LAK on r²SCAN geometries run on low-density amorphous InGaZnO4 (5.24 g/cm³), In atom (bonded to 4 O; to 5 O without the defect; 2.23 Å from the defect) at an O vacancy (charge +2; the missing O was bonded to 1 In and 3 Zn; nearest metals In at 2.2 Å, Zn at 2.3 Å, Zn at 2.4 Å, Zn at 2.5 Å and Ga at 3.6 Å) (remark: such values missed their lab check, which had only other elements; a learned potential made the glass; includes a lasting rearrangement of the glass) finished: quadrupole coupling C_Q of ¹¹⁵In = 172 MHz